Computed values

We ran DFT (r2SCAN) on layered hexagonal GaN doped with 8.33 cat% B, held flat (wz (0001) in-plane lattice, ε_∥ = 0%, 1 SQS, Ga₄₄B₄N₄₈) (remark: not checked against measurements) and found that its ΔE relative to the wurtzite film is 470.1 meV per formula unit. When SrTiO₃ in the perovskite structure with 6 La and 6 Al substituting for Sr and Ti, respectively, per 8 f.u. (one quasi-random cell, stress-free, space group Ama2) is calculated with DFT-PBEsol (remark: not checked against measurements), the lowest Γ-point optical phonon frequency (40-atom cell, no LO-TO splitting) is 56 cm^-1 and the highest Γ-point optical phonon frequency (40-atom cell, without LO-TO splitting) is 797 cm^-1. We ran DD-r2SCAN on molybdenum at an interstitial site (Moᵢ) in monoclinic hafnia [P2₁/c, no. 14] (total magnetization (μB): 1 for q = +1, 0 for q = 0) (remark: the spin is unsure) and found that its generalized coordinate change ΔQ, charge states +1/0 is 2.54 amu^½ Å and its max. atomic displacement, +1/0 is 0.14 angstrom. When the reaction Ni(iPr-amd)2(g) + 4 SiH2I2(g) → NiSi2(s) + 2 CH3CH(CH3)NC(CH3)NC(CH3)CH3(g) + 2 SiI4(g) + 5 H2(g) (iPr-amd: N,N'-diisopropylacetamidinate) is calculated with optB88-vdW//rev-vdW-DF2 (remark: this method missed its lab check, putting depositions too far uphill), the ΔE_elec of reaction is -0.25 eV, the Gibbs reaction energy at 200 °C, all gases at 1 bar each is -2.98 eV, the Gibbs reaction energy at 300 °C, all gases at 1 bar each is -3.45 eV and the Gibbs reaction energy at 400 °C, all gases at 1 bar each is -3.94 eV. We ran transition-state theory on r2SCAN+rVV10 on the reaction O-H* + Ru(PhEt)(Et-chd) → O-Ru(PhEt)(Et-chd·H)* (Ru(PhEt)(Et-chd) = (1-ethyl-1,4-cyclohexadiene)(ethylbenzene)ruthenium) on amorphous TiO2 with 4.1 OH per nm² (1.46 nm² cell, gas at 10 Pa) (remark: this method missed its lab check on sticking probabilities; a higher saddle may lie on the way; a lower path may exist; crowded by its periodic images; one patch of a glass that a learned potential made; the saddle covers only part of the step) and found that its activation energy of the reaction from the adsorbed state, from the local Arrhenius slope at 250 °C is 0.80 eV, its log10 of the first-order pre-exponential factor for reaction of the adsorbed species in s⁻¹ at 250 °C is 11.9, its log10 of the rate constant from the adsorbed state in s⁻¹ at 250 °C is 4.1 and its log10 of forward reaction events per site per second at 250 °C, disregarding the reverse reaction is 2.4. We ran r2SCAN on r2SCAN+rVV10 geometries on La in place of Hf paired with a vacancy of O at the 180° domain wall on (010) in polar orthorhombic (Pca21) HfO2 (with the tetragonal pattern reversed and the polar layers in register, which is locally Pbca, charge +1, defect at (0, 0, 0) and (0.25, -0.25, -0.25) of the non-polar parent's cell, 3-fold O site, one defect per 53 Å² of wall, wall moving with oxygen crossing the cation plane) (remark: not checked against measurements; the defect partly reverses its neighbours; the defect changes its form as the wall passes; a layer can be half reversed, so the wall's places are only nominal; the defect's form is only metastable; a lower path may be missing; a lower form on the path isn't counted; a well on the path isn't counted; uncorrected for its images' field, which can attract the wall) and found that its activation energy for the domain wall to step through the defect (easier direction) is 1.094 eV and its energy barrier for the domain wall to step through the defect in the harder direction is 1.271 eV. We ran r2SCAN+rVV10 on the reaction SiMe3(NMe2) → SiMe3* + NMe2* (dissociative adsorption) on bare hexagonal La2O3(0001) (surface supercell of 1.20 nm²) and found that its ZPE(adsorbed state before reaction) − ZPE(separated reactants) is -0.01 eV and its zero-point vibrational contribution to the energy of reaction, with the separated reactants as the zero of energy and the product as the final state is 0.00 eV. When the gas-phase dissociative ionization e⁻ + SiH(NMe2) → SiH⁺ + NMe2 + 2 e⁻ is calculated with PBE0-D3(BJ)//ωB97X-D3(BJ) (remark: not checked against measurements), the thermochemical reaction threshold ΔE(0 K) is 12.02 eV.